## Al$_{7}$GaN$_{8}$ [Cm, No. 8], $\mathrm{Ar_{i}}$, ordered phase of the alloy
HSE results
remark: the carriers may be the host's own; a lower state may be missing; the guest may have taken a host atom's site; a charge may not be stable; the host's gap may be too narrow; this method missed its lab check
(+4/+3) defect level above the top of the valence band: 0.04 eV
(+4/+3) defect level below the bottom of the conduction band: 5.19 eV

## Al$_{3}$InAs$_{4}$ [P-43m, No. 215], $\mathrm{Cr_{In}}$, ordered phase of the alloy
HSE results
remark: less sure for a partly filled d or f shell; this method missed its lab check
(+1/0) defect level above the top of the valence band: 0.21 eV
(+1/0) defect level below the bottom of the conduction band: 1.94 eV
(0/−1) defect level above the top of the valence band: 0.94 eV
(0/−1) defect level below the bottom of the conduction band: 1.21 eV

## interstitial O in amorphous InGaZnO$_{4}$ (cooling rate of 270 × 10¹² K/s), at a site where it rests at charge 0 as a peroxide ion, with O bonded to Ga at 1.84 Å, Zn at 2.01 Å, and O bonded to In at 2.13 Å
r²SCAN results
remark: a learned potential made the glass; not checked against measurements, and a related check on crystals missed; one site in one model
(0/−2) defect level above the top of the valence band: 0.29 eV

## one Al adatom on unsupported puckered single-layer GeSe
r²SCAN+rVV10 results
remark: the same atoms are lower as another defect; such values missed their lab check
(+1/0) defect level above the top of the valence band: 0.88 eV
(+1/0) defect level below the bottom of the conduction band: 0.73 eV
ε(+1/0) vs. vacuum: -4.11 eV
(0/−1) defect level above the top of the valence band: 1.05 eV
(0/−1) defect level below the bottom of the conduction band: 0.55 eV
ε(0/-1) vs. vacuum: -3.93 eV